## TiMg2O4 (space group P-3m1)
DFT (PBEsol) results
ΔH_f: -2.9 eV/atom
experiment: TiMg2O4 (Fd-3m): formation enthalpy -2165 kJ/mol (298 K)

## PbGeSi4N8 (space group Pm)
WC results
remark: doubtful: it includes the strain energy of another functional's geometry
ΔH_f: -0.6 eV/atom

## GaMgHf4N2 (space group P-6m2)
WC results
remark: doubtful: it includes the strain energy of another functional's geometry
ΔH_f: -1.2 eV/atom

## Hg2Ge2TeSe (space group P21/m)
r2SCAN meta-GGA results
remark: doubtful: it includes the strain energy of another functional's geometry
ΔH_f: 0.0 eV/atom